YAgSb2 in #129
functional: r2SCAN
net moment: 0.00 μB per atom